Simulation summary

According to PBEsol+DMFT at 600 K with a fixed double counting, Co₃La (space group R3̄m) (double counting: fixed, kelvin: 600) has a magnetic ions' share of the states at the poorer edge of the gap by DMFT, taken as 0 if there is no gap or a wide band sets it of 0.0 %.
According to PBE, L21 Ir₂MnSi has a largest atomic moment of 3.59 μB, a magnetisation of 1.06 T, a size of the spin polarisation at Fermi level of 84 % and a lead of parallel spins over the best other order of 18 meV per magnetic atom.